| compound | space group | theory | occupied Te 5p band centre relative to EF [eV] |
|---|---|---|---|
| Y3CTe2 | Immm | r2SCAN+rVV10 | -3.97 |